NbTeSe2 [#10] was studied in r²SCAN+rVV10, where its n(Nb 4d) per atom summed over filled states equals 4.1, its n(Te 5s) per atom summed over filled states equals 1.9, its occupied Te 5s band centre relative to EF equals -11.11 eV, its n(Te 5p) per atom summed over filled states equals 4.1, its occupied Te 5p band centre relative to EF equals -2.58 eV and its n(Se 4p) per atom summed over filled states equals 4.3.

LaRh3BAs [#63] was studied in r²SCAN, where its n(La 5d) per atom summed over filled states equals 1.9, its occupied La 5d band centre relative to EF equals -2.84 eV, its n(La 4f) per atom summed over filled states equals 0.2, its occupied La 4f band centre relative to EF equals -1.91 eV, its n(Rh 4d) per atom summed over filled states equals 8.2 and its occupied Rh 4d band centre relative to EF equals -3.04 eV.

LaNiSn [#189] was studied in r²SCAN, where its n(Sn 5s) per atom summed over filled states equals 1.3, its occupied Sn 5s band centre relative to EF equals -7.71 eV, its n(Sn 5p) per atom summed over filled states equals 2.8 and its occupied Sn 5p band centre relative to EF equals -2.76 eV.

K2ZnCl4 [#33] was studied in r²SCAN+rVV10, where its n(K 3p) per atom summed over filled states equals 6.0, its K 3p-band center vs. VBM (occupied states) equals -11.50 eV, its n(Zn 3d) per atom summed over filled states equals 10, its Zn 3d-band center vs. VBM (occupied states) equals -4.86 eV, its n(Cl 3p) per atom summed over filled states equals 5.7 and its Cl 3p-band center vs. VBM (occupied states) equals -1.22 eV.

Rb2Pb2BiSb [#156] was studied in r²SCAN+rVV10, where its n(Bi 6s) per atom summed over filled states equals 1.7, its Bi 6s-band center vs. VBM (occupied states) equals -10.52 eV, its n(Bi 6p) per atom summed over filled states equals 3.6, its Bi 6p-band center vs. VBM (occupied states) equals -1.85 eV, its n(Sb 5s) per atom summed over filled states equals 1.7 and its Sb 5s-band center vs. VBM (occupied states) equals -8.84 eV.

Tl2PbCeI8 [P2/m] was studied in r²SCAN+rVV10, where its n(Ce 5d) per atom summed over filled states equals 2.1, its n(Ce 4f) per atom summed over filled states equals 1.1, its Ce 4f-band center vs. VBM (occupied states) equals -1.13 eV, its n(I 5p) per atom summed over filled states equals 5.2 and its I 5p-band center vs. VBM (occupied states) equals -1.70 eV.

BaPdRuO6 [#149] was studied in r²SCAN, where its n(O 2p) per atom summed over filled states equals 4.9 and its occupied O 2p band centre relative to EF equals -3.41 eV.

Within r²SCAN+rVV10, C15H10CsNO4 [#4] is found to have a n(Cs 5p) per atom summed over filled states of 6.0, a Cs 5p-band center vs. VBM (occupied states) of -6.53 eV, a n(C 2p) per atom summed over filled states of 2.7, a C 2p-band center vs. VBM (occupied states) of -5.13 eV, a n(O 2p) per atom summed over filled states of 4.7 and an O 2p-band center vs. VBM (occupied states) of -2.82 eV.

Within r²SCAN, Ba3Gd(BO3)3 [#148] is found to have a n(Ba 5p) per atom summed over filled states of 5.9, a Ba 5p-band center vs. VBM (occupied states) of -10.62 eV, a n(Gd 5d) per atom summed over filled states of 1.2, a Gd 5d-band center vs. VBM (occupied states) of -3.26 eV, a n(Gd 4f) per atom summed over filled states of 7.1 and a Gd 4f-band center vs. VBM (occupied states) of -2.42 eV.

Within r²SCAN, SrFeRuAs2 [#119] is found to have a n(As 4p) per atom summed over filled states of 4.0 and an occupied As 4p band centre relative to EF of -4.00 eV.

CaLa8Ir4 [#12] was studied in r²SCAN, where its n(La 5d) per atom summed over filled states equals 2.1, its occupied La 5d band centre relative to EF equals -2.16 eV, its n(La 4f) per atom summed over filled states equals 0.2, its occupied La 4f band centre relative to EF equals -2.41 eV, its n(Ir 5d) per atom summed over filled states equals 8.0 and its occupied Ir 5d band centre relative to EF equals -2.89 eV.

SrCu5Au7 [#44] was studied in r²SCAN, where its n(Cu 3d) per atom summed over filled states equals 9.8, its occupied Cu 3d band centre relative to EF equals -2.59 eV, its n(Au 5d) per atom summed over filled states equals 9.8 and its occupied Au 5d band centre relative to EF equals -4.53 eV.

Within r²SCAN, HfNiRu2B [#123] is found to have a n(Hf 5d) per atom summed over filled states of 2.7, an occupied Hf 5d band centre relative to EF of -2.98 eV, a n(Ni 3d) per atom summed over filled states of 8.8, an occupied Ni 3d band centre relative to EF of -2.50 eV, a n(Ru 4d) per atom summed over filled states of 7.4 and an occupied Ru 4d band centre relative to EF of -2.86 eV.

K2CuP2O7 [Pnma] was studied in r²SCAN+U, where its n(K 3p) per atom summed over filled states equals 6.0, its K 3p-band center vs. VBM (occupied states) equals -11.01 eV, its n(Cu 3d) per atom summed over filled states equals 9.2, its Cu 3d-band center vs. VBM (occupied states) equals -3.18 eV, its n(P 3p) per atom summed over filled states equals 1.1 and its P 3p-band center vs. VBM (occupied states) equals -5.09 eV.

Within r²SCAN, LaFe4Ga8 [#139] is found to have a n(La 5d) per atom summed over filled states of 2.5, an occupied La 5d band centre relative to EF of -2.80 eV, a n(La 4f) per atom summed over filled states of 0.2, an occupied La 4f band centre relative to EF of -1.59 eV, a n(Fe 3d) per atom summed over filled states of 6.8 and an occupied Fe 3d band centre relative to EF of -2.35 eV.

ZrSiAs2 [#6] was studied in r²SCAN, where its n(Zr 4d) per atom summed over filled states equals 3.1, its occupied Zr 4d band centre relative to EF equals -3.14 eV, its n(Si 3p) per atom summed over filled states equals 2.5, its n(As 4s) per atom summed over filled states equals 1.6, its occupied As 4s band centre relative to EF equals -11.44 eV and its n(As 4p) per atom summed over filled states equals 3.6.